| formula | symmetry | system | functional | remark | result |
|---|---|---|---|---|---|
| VPtNi | Imm2 | Li substituting for Ni, 20% Li | DFT (r2SCAN) | - | mean density of states in a window of roughly ±0.4 eV centred on EF 0.756 states/eV per atom |
| tetragonal barium iron tantalate | #123 | point defect H(O) (next to 2 Fe), 16.7% H substitution | DFT (LDA) | - | mean density of states in a window of roughly ±0.4 eV centred on EF 0.358 states/eV per atom; electron spin polarization in an energy window around EF -54.97 % |
| hexagonal Re2C | #194 | point defect N(C), 1 of 8 replaced | DFT (r2SCAN) | - | mean density of states in a window of roughly ±0.4 eV centred on EF 0.239 states/eV per atom |
| hexagonal Pt2CdSn | #187 | point defect Sn(i)^{×}, 32-site supercell | DFT (PBE) | - | mean density of states in a window of roughly ±0.4 eV centred on EF 0.362 states/eV per atom |
| monoclinic ZrTiWSi6 | #3 | point defect v(Zr)^{×}, 36-site supercell | DFT (PBEsol) | - | mean density of states in a window of roughly ±0.4 eV centred on EF 0.342 states/eV per atom |
| L12 TaCo3 | Pm-3m | - | DFT (PBE) | - | mean density of states in a window of roughly ±0.4 eV centred on EF 1.051 states/eV per atom |
| cubic ordered Na0.5Li0.5Pt2 | #216 | - | DFT (PBE) | doubtful | mean density of states in a window of roughly ±0.4 eV centred on EF 0.408 states/eV per atom |
| tetragonal Ru4Pb4O13 | #119 | point defect v(O)^{×} (site 1 of 3), 42-site supercell | DFT (r2SCAN) | - | mean density of states in a window of roughly ±0.4 eV centred on EF 0.530 states/eV per atom |
| hexagonal MnNiP | #189 | point defect C(P) (next to 6 Mn and 3 Ni), 1 of 9 replaced | r2SCAN+rVV10 | - | mean density of states in a window of roughly ±0.4 eV centred on EF 0.511 states/eV per atom; electron spin polarization in an energy window around EF -23.74 %; total magnetization of the cell 24.3 μ_B; largest local spin magnetic moment μ_spin 2.707 μ_B |
| hexagonal WNbS2Se2 | #187 | point defect As(Se), 25% As substitution | DFT (LDA) | - | mean density of states in a window of roughly ±0.4 eV centred on EF 0.411 states/eV per atom |
| SnSi5C4Ge2 | P3m1 | As substituting for C (site 4 of 4), 1 in 12 | TPSS | - | mean density of states in a window of roughly ±0.4 eV centred on EF 0.169 states/eV per atom |
| tetragonal Hf2CN | #123 | - | DFT (r2SCAN) | - | mean density of states in a window of roughly ±0.4 eV centred on EF 0.211 states/eV per atom |
| Ti2HgC2 | P4mm | neutral C interstitial, 40-atom cell | DFT (PBE) | - | mean density of states in a window of roughly ±0.4 eV centred on EF 0.337 states/eV per atom |
| orthorhombic La2B3C | #38 | - | r2SCAN+SOC | - | mean density of states in a window of roughly ±0.4 eV centred on EF 0.426 states/eV per atom |
| Cu3Au-type TaIr3 | - | - | DFT (LDA) | - | mean density of states in a window of roughly ±0.4 eV centred on EF 0.439 states/eV per atom |
| tetragonal TiCoGa5 | #123 | point defect Ga(i)^{×}, 28-site supercell | DFT (PBEsol) | - | mean density of states in a window of roughly ±0.4 eV centred on EF 0.527 states/eV per atom |
| trigonal TiMoS2Te2 | #156 | point defect Ti(Mo)^{×}, 24-site supercell | rev-vdW-DF2 | - | mean density of states in a window of roughly ±0.4 eV centred on EF 0.655 states/eV per atom |
| tetragonal NaCuMoN2 | #115 | - | DFT (PBE) | - | mean density of states in a window of roughly ±0.4 eV centred on EF 0.529 states/eV per atom |
| tetragonal AgCuIn4 | #97 | point defect v(Ag)^{×}, 24-site supercell | DFT (PBEsol) | - | mean density of states in a window of roughly ±0.4 eV centred on EF 0.397 states/eV per atom |
| cubic Ni3RuSi8 | #221 | - | DFT (PBE) | - | mean density of states in a window of roughly ±0.4 eV centred on EF 0.216 states/eV per atom |
| tetragonal BaAl4 | #139 | - | DFT (PBEsol) | - | mean density of states in a window of roughly ±0.4 eV centred on EF 0.277 states/eV per atom |
| rhombohedral indium arsenide | #166 | point defect Cd(In), +0.8% (111) epitaxial strain, dopant fraction 1/16 | LAK | doubtful: the k-mesh, or the interpolation on it, may be too coarse | mean density of states in a window of roughly ±0.4 eV centred on EF 0.480 states/eV per atom |
| orthorhombic Ti3Al5 | #47 | point defect Sn(Al) (site 1 of 4), 1 of 20 replaced | DFT (PBEsol) | - | mean density of states in a window of roughly ±0.4 eV centred on EF 0.590 states/eV per atom |
| monoclinic Sn4Bi2Se7 | #12 | point defect Sb(Sn) (site 2 of 2), 25% Sb substitution | DFT (PBE) | doubtful | mean density of states in a window of roughly ±0.4 eV centred on EF 0.250 states/eV per atom |